Simulation summary

O6 Pb1 Sn2 (space group P321, No. 150) | HSE | n-MOSFET drain-induced barrier lowering 36 mV/V | channel electron mobility in the transport direction 389 cm2/V·s | channel electron scattering rate Γ_POP due to polar optical phonons 26.6 per ps | inverse subthreshold slope of the n-channel FET 66 mV per decade